Relaxed structures from a DFT study of an ordered monolayer of the thiol C6H6S (R-SH → RS* + H*, R = phenyl, H* on a surface anion) on bare tetragonal SrTiO3(001), SrO-ended

They can include metastable forms, forms that only their symmetry keeps from distorting, and reference structures, such as a clean host or a free molecule. Many lattices were held, and may come from another functional. Learned potentials proposed many of the starting structures, and made any amorphous part.

A slab (18 C, 18 H, 28 O, 3 S, 12 Sr and 8 Ti atoms), relaxed in rev-vdW-DF2 with the first 20 atoms held:
87
Lattice="5.5023 0 0 0 11.0046 0 0 0 36" pbc="T T F"
O 5.495 0.001 1
O 2.754 2.752 1
O 5.495 5.503 1
O 2.754 8.255 1
Sr 2.751 0.003 1.193
Sr 5.499 2.754 1.193
Sr 2.751 5.505 1.193
Sr 5.499 8.256 1.193
Ti 5.501 0.002 2.918
O 1.31 1.441 2.95
Ti 2.749 2.753 2.918
Ti 5.501 5.505 2.918
O 1.31 6.943 2.95
Ti 2.749 8.256 2.918
O 4.061 1.313 2.957
O 4.188 4.064 2.957
O 1.437 4.192 2.951
O 4.061 6.816 2.957
O 4.188 9.567 2.957
O 1.437 9.694 2.951
O 5.474 0.012 4.898
O 2.772 8.24 4.905
Sr 0.004 2.695 4.966
O 2.798 2.89 4.99
O 5.449 5.382 5.002
Sr 2.743 5.565 4.974
Sr 5.485 8.302 4.993
Sr 2.759 10.944 4.978
O 1.431 1.373 6.79
O 1.382 6.815 6.841
O 1.343 9.594 6.83
O 4.165 1.444 6.915
Ti 2.746 2.754 6.878
Ti 5.482 5.508 6.892
O 4.137 6.877 6.908
O 4.091 9.667 6.925
Ti 0.015 10.993 6.947
Ti 2.728 8.254 6.971
O 1.326 4.092 7.084
O 4.078 4.16 7.24
O 0.144 0.065 8.786
Sr 0.026 2.593 8.815
O 2.673 8.233 8.824
Sr 2.698 5.679 8.88
Sr 2.774 10.914 8.858
O 2.535 2.405 9.027
O 0.119 5.828 9.025
Sr 5.464 8.408 8.999
H 2.924 2.893 9.81
H 5.368 5.422 9.894
H 0.896 0.264 11.042
S 4.158 4.052 11.054
S 3.98 9.718 11.301
S 1.486 7.406 11.517
H 2.532 8.34 11.68
C 0.696 0.16 12.112
H 1.761 4.801 12.508
C 5.028 10.489 12.499
H 2.505 1.162 12.738
C 3.666 3.802 12.742
H 4.544 6.426 12.721
C 1.585 0.666 13.061
C 2.443 4.309 13.204
C 0.938 7.362 13.199
H 5.463 2.723 13.281
C 5.2 6.796 13.515
C 4.52 3.142 13.635
C 4.748 10.383 13.873
H 2.737 8.273 13.96
C 1.768 7.845 14.216
H 3.83 9.893 14.198
C 1.316 0.517 14.423
C 2.104 4.204 14.554
C 0.136 10.889 14.819
H 1.157 4.623 14.899
C 4.812 6.691 14.852
C 4.17 3.034 14.982
H 3.858 6.22 15.092
H 2.022 0.903 15.162
C 2.971 3.575 15.45
C 1.361 7.761 15.545
H 4.854 2.524 15.665
C 0.135 7.176 15.87
H 5.409 10.771 15.882
H 2.018 8.146 16.33
H 2.706 3.5 16.508
H 5.324 7.09 16.914

A slab (18 C, 18 H, 28 O, 3 S, 12 Sr and 8 Ti atoms), relaxed in rev-vdW-DF2 with the first 20 atoms held:
87
Lattice="5.5023 0 0 0 11.0046 0 0 0 36" pbc="T T F"
O 5.495 0.001 1
O 2.754 2.752 1
O 5.495 5.503 1
O 2.754 8.255 1
Sr 2.751 0.003 1.193
Sr 5.499 2.754 1.193
Sr 2.751 5.505 1.193
Sr 5.499 8.256 1.193
Ti 5.501 0.002 2.918
O 1.31 1.441 2.95
Ti 2.749 2.753 2.918
Ti 5.501 5.505 2.918
O 1.31 6.943 2.95
Ti 2.749 8.256 2.918
O 4.061 1.313 2.957
O 4.188 4.064 2.957
O 1.437 4.192 2.951
O 4.061 6.816 2.957
O 4.188 9.567 2.957
O 1.437 9.694 2.951
O 0.044 5.449 4.918
O 2.718 8.284 4.896
O 0.083 0.083 5.001
O 2.709 2.679 4.999
Sr 5.458 2.761 4.963
Sr 2.725 5.512 4.979
Sr 0.007 8.27 4.953
Sr 2.719 10.982 5.014
O 4.294 6.987 6.73
Ti 5.43 5.472 6.842
O 4.047 9.779 6.835
Ti 5.447 0.012 6.907
Ti 2.682 2.741 6.945
O 1.194 3.94 6.904
O 3.98 4.275 6.897
O 1.508 6.728 6.893
Ti 2.723 8.183 6.913
O 4.309 1.552 6.978
O 1.277 9.526 6.99
O 1.557 1.22 7.237
O 2.989 8.156 8.729
Sr 5.448 8.21 8.769
Sr 5.431 2.807 8.931
O 0.075 5.609 8.883
O 2.849 3.1 8.954
Sr 2.672 10.606 9.031
O 5.202 10.818 9.049
Sr 2.595 5.715 9.201
H 2.599 2.591 9.785
H 5.257 5.375 9.842
H 0.112 0.094 9.915
S 1.488 1.327 11.062
S 1.605 8.163 11.121
S 4.322 4.478 11.254
H 4.426 9.298 11.447
C 4.809 9.001 12.43
H 3.883 2.189 12.463
C 0.559 8.376 12.536
H 1.242 3.826 12.747
C 1.964 1.239 12.776
C 4.807 4.775 12.927
C 3.196 1.758 13.194
H 0.137 0.26 13.394
C 0.521 4.287 13.425
H 2.946 5.749 13.406
H 3.068 9.769 13.439
C 4.034 9.275 13.556
C 1.092 0.676 13.714
C 3.889 5.37 13.803
C 1 8 13.818
H 1.97 7.513 13.926
C 3.53 1.75 14.549
C 0.787 4.35 14.794
C 4.5 8.926 14.825
H 4.481 2.186 14.863
C 0.231 8.281 14.945
C 1.447 0.649 15.064
H 1.726 3.938 15.169
C 4.167 5.437 15.167
C 2.66 1.194 15.489
C 5.36 4.913 15.671
H 3.897 9.152 15.708
H 0.754 0.2 15.781
H 3.437 5.898 15.838
H 0.604 7.986 15.931
H 2.929 1.187 16.549
H 0.068 4.95 16.743

A slab (18 C, 18 H, 28 O, 3 S, 12 Sr and 8 Ti atoms), relaxed in rev-vdW-DF2 with the first 20 atoms held:
87
Lattice="5.5023 0 0 0 11.0046 0 0 0 36" pbc="T T F"
O 5.495 0.001 1
O 2.754 2.752 1
O 5.495 5.503 1
O 2.754 8.255 1
Sr 2.751 0.003 1.193
Sr 5.499 2.754 1.193
Sr 2.751 5.505 1.193
Sr 5.499 8.256 1.193
Ti 5.501 0.002 2.918
O 1.31 1.441 2.95
Ti 2.749 2.753 2.918
Ti 5.501 5.505 2.918
O 1.31 6.943 2.95
Ti 2.749 8.256 2.918
O 4.061 1.313 2.957
O 4.188 4.064 2.957
O 1.437 4.192 2.951
O 4.061 6.816 2.957
O 4.188 9.567 2.957
O 1.437 9.694 2.951
O 0.025 5.438 4.932
O 2.726 8.285 4.897
O 0.076 0.06 5.004
O 2.715 2.701 5.004
Sr 5.469 2.763 4.98
Sr 2.736 5.517 4.976
Sr 0.001 8.276 4.975
Sr 2.717 10.99 4.994
Ti 5.445 5.512 6.843
O 4.3 6.998 6.782
O 3.996 9.809 6.842
Ti 5.436 0.001 6.916
Ti 2.686 2.724 6.949
O 1.509 6.723 6.867
Ti 2.712 8.228 6.929
O 4.318 1.561 6.967
O 1.215 3.962 6.953
O 3.983 4.296 6.957
O 1.225 9.501 7.028
O 1.547 1.214 7.193
O 2.966 8.137 8.718
Sr 5.413 2.852 8.932
O 2.878 2.993 8.946
Sr 2.658 5.615 8.943
O 0.115 5.633 8.964
Sr 5.461 8.218 9.001
Sr 2.679 10.666 9.061
O 5.207 10.808 9.057
H 2.553 2.577 9.807
H 0.079 0.16 9.915
H 5.198 5.361 9.867
S 1.395 1.402 11.051
S 4.021 4.474 11.248
S 2.05 8.544 11.157
H 5.197 9.807 12.425
H 0.693 6.088 12.477
C 1.547 1.704 12.79
C 1.648 8.963 12.83
H 5.135 2.691 12.92
C 4.266 5.167 12.86
H 3.489 0.759 12.959
C 5.413 5.888 13.216
C 0.445 9.588 13.192
C 2.688 1.285 13.486
C 0.518 2.368 13.468
H 2.385 4.354 13.554
H 3.511 8.152 13.572
C 3.278 4.919 13.828
C 2.584 8.666 13.837
C 0.066 6.345 14.526
C 0.197 9.93 14.52
C 0.636 2.627 14.834
H 0.962 6.907 14.788
H 4.755 10.412 14.779
C 2.79 1.537 14.853
C 3.442 5.381 15.133
C 2.33 9.01 15.164
H 5.339 3.174 15.341
H 3.684 1.215 15.392
C 1.771 2.21 15.531
C 4.589 6.094 15.489
C 1.138 9.649 15.513
H 2.658 5.18 15.868
H 3.075 8.767 15.928
H 4.72 6.463 16.51
H 1.868 2.415 16.601
H 0.942 9.932 16.55

A slab (6 C, 6 H, 14 O, 1 S, 6 Sr and 4 Ti atoms), relaxed in rev-vdW-DF2 with the first 10 atoms held:
37
Lattice="5.5023 0 0 0 5.5023 0 0 0 36" pbc="T T F"
O 5.495 0.001 1
O 2.754 2.752 1
Sr 2.751 0.003 1.193
Sr 5.499 2.754 1.193
Ti 5.501 0.002 2.918
O 1.31 1.441 2.95
Ti 2.749 2.753 2.918
O 4.061 1.313 2.957
O 4.188 4.064 2.957
O 1.437 4.192 2.951
O 0.046 0.031 4.935
Sr 2.74 0.013 4.971
O 2.702 2.7 4.957
Sr 5.499 2.761 4.973
Ti 2.765 2.761 6.845
O 3.991 4.232 6.821
O 4.244 1.511 6.935
O 1.273 3.992 6.947
Ti 0.004 5.5 7.015
O 1.518 1.276 7.076
O 5.375 5.383 8.843
Sr 5.497 2.764 8.862
Sr 2.796 5.471 8.872
O 2.971 2.959 9.009
H 2.521 2.503 9.788
S 1.381 1.367 11.127
C 2.306 2.303 12.323
H 3.931 0.873 12.449
H 0.864 3.917 12.438
C 3.524 1.814 12.827
C 1.806 3.519 12.821
C 4.211 2.515 13.82
C 2.498 4.215 13.813
H 5.16 2.122 14.192
H 2.096 5.162 14.181
C 3.701 3.716 14.32
H 4.246 4.268 15.091

A slab (6 C, 6 H, 14 O, 1 S, 6 Sr and 4 Ti atoms), relaxed in rev-vdW-DF2 with the first 10 atoms held:
37
Lattice="5.5023 0 0 0 5.5023 0 0 0 36" pbc="T T F"
O 5.495 0.001 1
O 2.754 2.752 1
Sr 2.751 0.003 1.193
Sr 5.499 2.754 1.193
Ti 5.501 0.002 2.918
O 1.31 1.441 2.95
Ti 2.749 2.753 2.918
O 4.061 1.313 2.957
O 4.188 4.064 2.957
O 1.437 4.192 2.951
O 2.725 2.704 4.932
Sr 2.743 0.013 4.955
O 0.032 0.052 4.958
Sr 0.003 2.743 4.967
O 3.974 4.304 6.825
O 1.202 3.983 6.906
Ti 0.024 5.471 6.851
O 4.292 1.518 6.988
Ti 2.802 2.752 7.009
O 1.501 1.208 7.051
O 2.777 2.899 8.841
Sr 2.812 5.469 8.847
Sr 0.116 2.708 8.894
O 5.311 5.281 8.985
H 0.223 0.068 9.872
H 4.133 1.769 10.912
S 1.376 0.739 11.38
C 4.663 2.407 11.628
H 2.987 3.757 11.747
C 0.439 2.046 12.103
C 3.978 3.512 12.141
C 0.948 2.771 13.201
C 4.524 4.256 13.185
H 1.915 2.487 13.621
H 3.996 5.132 13.57
C 0.248 3.856 13.726
H 0.683 4.415 14.559

A slab (6 C, 6 H, 14 O, 1 S, 6 Sr and 4 Ti atoms), relaxed in rev-vdW-DF2 with the first 10 atoms held:
37
Lattice="5.5023 0 0 0 5.5023 0 0 0 36" pbc="T T F"
O 5.495 0.001 1
O 2.754 2.752 1
Sr 2.751 0.003 1.193
Sr 5.499 2.754 1.193
Ti 5.501 0.002 2.918
O 1.31 1.441 2.95
Ti 2.749 2.753 2.918
O 4.061 1.313 2.957
O 4.188 4.064 2.957
O 1.437 4.192 2.951
O 2.701 2.783 4.937
Sr 2.753 0.008 4.96
Sr 0.009 2.763 4.975
O 0.04 5.452 4.955
Ti 5.492 0.01 6.847
O 4.251 1.474 6.838
O 1.476 1.241 6.932
O 4.012 4.248 6.933
Ti 2.75 2.751 7.017
O 1.23 4.025 7.086
Sr 2.759 0.025 8.82
O 2.854 2.629 8.859
Sr 5.462 2.729 8.931
O 5.293 0.199 8.965
H 0.254 5.268 9.756
S 1.367 4.342 11.209
H 4.312 0.381 11.316
C 5.006 0.773 12.065
C 0.746 0.136 12.262
H 3.662 2.358 12.643
C 4.617 1.865 12.845
C 1.541 0.577 13.336
H 2.495 0.081 13.525
C 5.44 2.318 13.877
C 1.138 1.651 14.131
H 5.149 3.185 14.474
H 1.79 1.985 14.943

A slab (12 C, 12 H, 42 O, 2 S, 18 Sr and 12 Ti atoms), relaxed in rev-vdW-DF2 with the first 30 atoms held:
98
Lattice="-5.5023 11.0046 0 -5.5023 -5.5023 0 0 0 36" pbc="T T F"
O -5.509 0.001 1
O -0.007 0.001 1
O -8.251 2.752 1
O -2.748 2.752 1
O -5.509 5.503 1
O -8.251 8.255 1
Sr -5.506 -2.748 1.193
Sr -8.254 0.002 1.193
Sr -2.751 0.002 1.193
Sr -5.506 2.754 1.193
Sr -8.254 5.505 1.193
Sr -5.506 8.256 1.193
O -4.192 -4.062 2.95
Ti -2.753 -2.749 2.918
Ti -5.504 0.002 2.918
Ti -0.002 0.002 2.918
O -4.192 1.441 2.95
Ti -8.255 2.753 2.918
Ti -2.753 2.753 2.918
Ti -5.504 5.505 2.918
O -4.192 6.943 2.95
O -6.817 -1.438 2.957
O -4.065 -1.311 2.951
O -6.943 1.313 2.957
O -1.441 1.313 2.957
O -6.817 4.064 2.957
O -9.568 4.192 2.951
O -4.065 4.192 2.951
O -6.943 6.816 2.957
O -6.817 9.567 2.957
O -2.76 -2.759 4.939
O -5.495 0 4.927
O -8.286 2.732 4.913
Sr -5.561 2.76 4.943
O -5.483 5.527 4.912
Sr -5.454 -2.703 4.966
Sr -2.815 -0.062 4.963
Sr -8.254 0.061 4.972
O -0.045 0.082 5.004
O -2.669 2.669 4.99
Sr -8.221 5.525 4.955
Sr -5.498 8.205 4.964
O -7.03 4.274 6.814
O -4.254 -1.491 6.898
O -7.015 -1.268 6.948
O -1.511 -1.208 6.944
O -6.74 1.517 6.873
Ti -2.752 2.757 6.851
O -9.799 3.996 6.914
O -4.246 3.953 6.863
Ti -10.999 5.497 6.875
O -6.737 7.023 6.94
Ti -5.53 0.018 6.985
O -3.976 1.256 6.974
Ti -8.251 2.78 6.965
Ti -5.495 5.488 6.955
O -9.517 6.741 6.995
O -3.989 6.743 6.965
Ti -8.225 8.245 7.01
O -1.254 1.495 7.248
Sr -5.408 -2.633 8.818
Sr -2.824 -0.056 8.778
O -8.151 2.809 8.833
Sr -5.537 2.759 8.802
O -5.542 5.371 8.795
O -2.789 -2.686 8.89
O -5.521 -0.005 8.869
Sr -8.165 5.469 8.883
Sr -2.82 5.59 8.91
Sr -5.411 8.162 8.896
O -2.984 3.019 9.08
O -10.754 5.231 9.085
H -2.519 2.591 9.844
H -0.231 0.07 9.88
S -1.419 1.276 11.288
S -4.253 6.868 11.415
H -2.753 -1.313 11.528
H -5.37 4.171 11.571
C -3.484 -0.529 11.745
C -3.075 0.822 11.72
C -6.196 4.88 11.673
C -5.878 6.261 11.665
H -7.732 3.355 11.823
C -7.505 4.426 11.823
C -6.959 7.156 11.836
H -6.741 8.228 11.886
C -8.566 5.335 11.969
C -8.274 6.703 11.982
H -3.578 -3.58 12.132
H -5.098 -1.933 12.101
C -4.8 -0.879 12.067
C -4.033 1.802 12.059
H -3.719 2.849 12.104
H -9.589 4.976 12.104
C -5.741 0.102 12.381
C -5.341 1.443 12.389
H -6.767 -0.168 12.64
H -6.052 2.215 12.691

A slab (12 C, 12 H, 42 O, 2 S, 18 Sr and 12 Ti atoms), relaxed in rev-vdW-DF2 with the first 30 atoms held:
98
Lattice="-5.5023 11.0046 0 -5.5023 -5.5023 0 0 0 36" pbc="T T F"
O -5.509 0.001 1
O -0.007 0.001 1
O -8.251 2.752 1
O -2.748 2.752 1
O -5.509 5.503 1
O -8.251 8.255 1
Sr -5.506 -2.748 1.193
Sr -8.254 0.002 1.193
Sr -2.751 0.002 1.193
Sr -5.506 2.754 1.193
Sr -8.254 5.505 1.193
Sr -5.506 8.256 1.193
O -4.192 -4.062 2.95
Ti -2.753 -2.749 2.918
Ti -5.504 0.002 2.918
Ti -0.002 0.002 2.918
O -4.192 1.441 2.95
Ti -8.255 2.753 2.918
Ti -2.753 2.753 2.918
Ti -5.504 5.505 2.918
O -4.192 6.943 2.95
O -6.817 -1.438 2.957
O -4.065 -1.311 2.951
O -6.943 1.313 2.957
O -1.441 1.313 2.957
O -6.817 4.064 2.957
O -9.568 4.192 2.951
O -4.065 4.192 2.951
O -6.943 6.816 2.957
O -6.817 9.567 2.957
O -5.502 -5.492 4.932
O -8.23 2.771 4.912
O -2.744 2.761 4.935
O -5.518 5.493 4.907
Sr -5.446 8.246 4.947
Sr -5.563 -2.801 4.969
O -2.853 -2.684 4.997
O -5.456 -0.085 5.006
Sr -2.691 0.065 4.964
Sr -5.51 2.799 4.96
Sr -8.263 5.449 4.971
Sr -2.785 5.478 4.956
O -3.976 6.74 6.82
Ti -2.761 -2.76 6.856
Ti -5.512 0.001 6.877
O -3.992 1.207 6.939
O -6.709 1.503 6.914
O -1.264 1.483 6.901
O -9.772 3.988 6.877
O -4.269 3.984 6.912
O -7.015 4.268 6.945
Ti -5.503 5.519 6.945
O -6.765 7.052 6.877
O -1.537 -1.255 6.957
O -6.989 -1.239 7.003
Ti -8.248 2.734 6.959
Ti -2.791 2.754 7.014
O -9.5 6.771 6.988
Ti -5.491 10.973 6.996
O -4.254 -1.5 7.259
Sr -5.624 -2.902 8.816
Sr -2.724 0.018 8.787
O -8.331 2.713 8.824
O -5.444 5.613 8.784
Sr -5.448 8.226 8.811
O -2.747 2.713 8.89
Sr -5.578 2.864 8.899
Sr -8.173 5.43 8.898
Sr -2.818 5.564 8.866
O -5.514 10.99 8.882
O -5.695 0.309 9.099
O -7.982 8.037 9.109
H -3.014 -2.658 9.884
H -5.37 -0.194 9.892
S -4.422 -1.615 11.334
H -3.69 1.209 11.366
S -6.754 4.194 11.401
H -6.131 7.031 11.583
C -2.822 0.626 11.691
C -5.257 5.061 11.661
C -5.191 6.476 11.671
C -2.942 -0.776 11.799
H -9.449 2.744 11.795
C -4.036 4.369 11.83
C -3.978 7.152 11.791
C -8.275 0.942 11.924
H -1.564 2.363 11.926
H -4.056 3.277 11.886
C -1.626 1.275 12.016
H -7.334 1.487 12.031
C -2.818 5.048 11.962
H -7.391 -1.013 12.111
C -1.83 -1.49 12.298
H -7.43 8.437 12.448
C -0.527 0.552 12.48
C -6.149 10.171 12.634
H -5.103 -4.433 12.735
H -5.313 9.595 13.039

A slab (12 C, 12 H, 42 O, 2 S, 18 Sr and 12 Ti atoms), relaxed in rev-vdW-DF2 with the first 30 atoms held:
98
Lattice="-5.5023 11.0046 0 -5.5023 -5.5023 0 0 0 36" pbc="T T F"
O -5.509 0.001 1
O -0.007 0.001 1
O -8.251 2.752 1
O -2.748 2.752 1
O -5.509 5.503 1
O -8.251 8.255 1
Sr -5.506 -2.748 1.193
Sr -8.254 0.002 1.193
Sr -2.751 0.002 1.193
Sr -5.506 2.754 1.193
Sr -8.254 5.505 1.193
Sr -5.506 8.256 1.193
O -4.192 -4.062 2.95
Ti -2.753 -2.749 2.918
Ti -5.504 0.002 2.918
Ti -0.002 0.002 2.918
O -4.192 1.441 2.95
Ti -8.255 2.753 2.918
Ti -2.753 2.753 2.918
Ti -5.504 5.505 2.918
O -4.192 6.943 2.95
O -6.817 -1.438 2.957
O -4.065 -1.311 2.951
O -6.943 1.313 2.957
O -1.441 1.313 2.957
O -6.817 4.064 2.957
O -9.568 4.192 2.951
O -4.065 4.192 2.951
O -6.943 6.816 2.957
O -6.817 9.567 2.957
O -2.747 -2.738 4.94
O -5.455 0.025 4.928
O -8.289 2.78 4.943
Sr -5.551 2.761 4.944
O -5.502 5.481 4.939
Sr -5.458 -2.703 4.956
Sr -2.805 -0.055 4.978
Sr -8.258 0.054 4.951
O -2.795 2.714 4.954
Sr -8.209 5.509 4.966
Sr -5.498 8.207 4.967
O -5.491 10.976 4.976
O -7.046 -1.223 6.845
Ti -0.021 -0.003 6.849
Ti -2.748 2.741 6.825
O -4.264 -1.513 6.905
O -6.725 1.531 6.88
O -1.2 1.553 6.896
O -7.048 4.278 6.95
O -9.479 6.711 6.945
O -3.987 6.72 6.907
O -6.731 7.022 6.917
O -1.515 -1.196 6.993
Ti -5.519 0.003 6.984
Ti -8.279 2.75 6.989
O -4.279 3.942 6.959
O -9.813 3.99 7.045
Ti -5.504 5.471 6.986
Ti -8.25 8.225 7
O -3.937 1.24 7.063
Sr -5.473 -2.706 8.803
Sr -8.227 -0.002 8.808
Sr -5.622 2.753 8.818
Sr -5.487 8.099 8.85
O -2.778 -2.741 8.888
O -5.579 -0.069 8.852
Sr -2.825 -0.105 8.898
O -8.226 2.662 8.88
O -2.503 2.94 8.938
Sr -8.262 5.498 8.893
O -5.497 5.505 8.885
O -5.524 -5.239 9.01
H -3 2.523 9.69
H -5.673 10.733 9.842
S -4.14 1.66 11.255
H -4.358 4.572 11.506
S -5.778 9.48 11.52
H -4.848 -4.275 11.749
H -8.638 2.786 11.711
C -9.672 4.678 11.706
C -3.021 2.896 11.845
C -8.518 3.868 11.773
C -3.352 4.268 11.813
C -9.475 6.078 11.779
C -7.242 4.419 11.901
C -8.198 6.633 11.903
H -6.38 3.747 11.969
C -7.068 5.808 11.959
H -8.077 7.719 11.957
H -6.077 6.254 12.065
C -7.913 -0.261 12.163
H -8.201 0.796 12.156
H -1.475 1.478 12.349
C -1.728 2.541 12.281
C -6.293 -1.981 12.618
C -6.62 -0.623 12.551
H -5.881 0.14 12.799
H -5.297 -2.279 12.959

A slab (12 C, 12 H, 42 O, 2 S, 18 Sr and 12 Ti atoms), relaxed in rev-vdW-DF2 with the first 30 atoms held:
98
Lattice="-5.5023 11.0046 0 -5.5023 -5.5023 0 0 0 36" pbc="T T F"
O -5.509 0.001 1
O -0.007 0.001 1
O -8.251 2.752 1
O -2.748 2.752 1
O -5.509 5.503 1
O -8.251 8.255 1
Sr -5.506 -2.748 1.193
Sr -8.254 0.002 1.193
Sr -2.751 0.002 1.193
Sr -5.506 2.754 1.193
Sr -8.254 5.505 1.193
Sr -5.506 8.256 1.193
O -4.192 -4.062 2.95
Ti -2.753 -2.749 2.918
Ti -5.504 0.002 2.918
Ti -0.002 0.002 2.918
O -4.192 1.441 2.95
Ti -8.255 2.753 2.918
Ti -2.753 2.753 2.918
Ti -5.504 5.505 2.918
O -4.192 6.943 2.95
O -6.817 -1.438 2.957
O -4.065 -1.311 2.951
O -6.943 1.313 2.957
O -1.441 1.313 2.957
O -6.817 4.064 2.957
O -9.568 4.192 2.951
O -4.065 4.192 2.951
O -6.943 6.816 2.957
O -6.817 9.567 2.957
O -2.77 -2.764 4.938
O -5.461 0.036 4.939
O -10.981 5.491 4.947
O -5.454 5.521 4.937
Sr -5.467 -2.756 4.96
Sr -2.768 -0.042 4.97
O -8.303 2.724 4.964
O -2.792 2.712 4.952
Sr -5.507 2.76 4.955
Sr -2.768 5.516 4.958
Sr -8.259 5.553 4.954
Sr -5.551 8.27 4.968
O -7.05 -1.22 6.849
Ti -2.739 2.744 6.829
Ti -8.251 2.763 6.84
O -4.271 -1.525 6.928
O -1.518 -1.248 6.898
O -6.725 1.544 6.92
O -1.219 1.553 6.92
O -4.264 3.957 6.928
O -7.04 4.266 6.856
O -6.737 7.01 6.917
Ti -5.527 -0.009 6.998
Ti -0.02 -0.008 7.008
O -9.761 3.957 7.025
Ti -5.489 5.489 7.001
O -9.481 6.719 6.953
Ti -8.271 8.23 6.969
O -3.944 1.249 7.076
O -3.952 6.747 7.052
Sr -2.78 -0.14 8.847
Sr -5.467 2.742 8.84
Sr -8.208 5.494 8.807
Sr -5.618 8.236 8.828
Sr -5.478 -2.767 8.854
O -2.741 -2.741 8.9
O -5.6 -0.087 8.86
Sr -8.21 0.014 8.89
O -0.092 0.014 8.893
O -2.551 2.997 8.949
O -5.566 5.421 8.864
O -7.968 2.87 8.982
H -2.937 2.488 9.71
H -8.497 2.581 9.777
H -10.249 4.824 11.205
S -3.909 1.402 11.256
S -4.173 7.459 11.386
C -9.245 4.693 11.622
H -8.845 6.818 11.66
C -2.606 2.452 11.832
C -8.75 3.392 11.858
H -3.815 4.254 11.856
C -8.454 5.82 11.881
H -1.126 0.876 11.962
C -1.304 1.953 12.043
C -2.811 3.839 11.993
C -7.257 -0.81 12.308
C -5.754 -2.687 12.371
H -7.464 0.257 12.416
C -7.458 3.279 12.414
C -7.167 5.69 12.41
C -5.964 -1.311 12.489
H -4.764 -3.101 12.575
H -7.043 2.289 12.617
H -6.544 6.567 12.595
H -5.138 -0.637 12.723
C -6.687 4.407 12.691
H -5.692 4.28 13.125

A slab (12 C, 12 H, 42 O, 2 S, 18 Sr and 12 Ti atoms), relaxed in rev-vdW-DF2 with the first 30 atoms held:
98
Lattice="-5.5023 11.0046 0 -5.5023 -5.5023 0 0 0 36" pbc="T T F"
O -5.509 0.001 1
O -0.007 0.001 1
O -8.251 2.752 1
O -2.748 2.752 1
O -5.509 5.503 1
O -8.251 8.255 1
Sr -5.506 -2.748 1.193
Sr -8.254 0.002 1.193
Sr -2.751 0.002 1.193
Sr -5.506 2.754 1.193
Sr -8.254 5.505 1.193
Sr -5.506 8.256 1.193
O -4.192 -4.062 2.95
Ti -2.753 -2.749 2.918
Ti -5.504 0.002 2.918
Ti -0.002 0.002 2.918
O -4.192 1.441 2.95
Ti -8.255 2.753 2.918
Ti -2.753 2.753 2.918
Ti -5.504 5.505 2.918
O -4.192 6.943 2.95
O -6.817 -1.438 2.957
O -4.065 -1.311 2.951
O -6.943 1.313 2.957
O -1.441 1.313 2.957
O -6.817 4.064 2.957
O -9.568 4.192 2.951
O -4.065 4.192 2.951
O -6.943 6.816 2.957
O -6.817 9.567 2.957
O -2.771 -2.76 4.94
O -5.462 0.033 4.939
O -10.987 5.498 4.947
O -5.452 5.522 4.936
Sr -5.467 -2.757 4.966
Sr -2.767 -0.043 4.97
O -8.3 2.722 4.958
O -2.788 2.707 4.955
Sr -5.506 2.757 4.954
Sr -2.766 5.515 4.958
Sr -8.261 5.554 4.952
Sr -5.551 8.27 4.966
O -7.048 -1.225 6.849
Ti -2.739 2.744 6.83
Ti -8.249 2.764 6.834
O -7.04 4.27 6.849
O -4.269 -1.521 6.941
O -1.516 -1.247 6.901
O -6.728 1.544 6.915
O -1.223 1.549 6.941
O -4.262 3.96 6.926
O -6.736 7.013 6.912
Ti -5.526 -0.01 7
Ti -0.016 -0.009 7.009
O -9.761 3.96 7.002
Ti -5.491 5.489 6.996
O -9.482 6.723 6.95
O -3.953 6.752 7.048
Ti -8.269 8.229 6.972
O -3.949 1.25 7.074
Sr -2.776 -0.138 8.844
Sr -5.468 2.742 8.842
Sr -8.206 5.497 8.805
Sr -5.608 8.242 8.822
Sr -5.479 -2.764 8.874
O -5.614 -0.075 8.86
Sr -8.22 0.015 8.879
O -0.06 -0.009 8.895
O -5.569 5.423 8.858
O -8.235 8.255 8.904
O -7.972 2.891 8.966
O -2.571 2.997 8.957
H -2.953 2.492 9.72
H -8.496 2.578 9.755
S -3.913 1.353 11.273
H -9.908 4.802 11.257
S -4.117 7.377 11.352
C -8.925 4.559 11.682
H -1.199 0.494 11.84
C -2.478 2.241 11.802
H -8.29 6.629 11.81
C -1.238 1.583 11.927
C -8.58 3.205 11.896
H -3.452 4.18 11.923
C -2.498 3.643 11.978
C -8.024 5.584 12.001
C -5.563 -3.198 12.151
C -5.586 -1.804 12.25
C -6.821 -1.145 12.179
H -4.624 -3.739 12.276
H -6.861 -0.059 12.28
H -4.67 -1.229 12.403
C -7.332 2.938 12.489
C -6.779 5.297 12.565
H -7.044 1.904 12.68
C -6.448 3.965 12.819
H -6.076 6.1 12.793
H -5.486 3.712 13.27
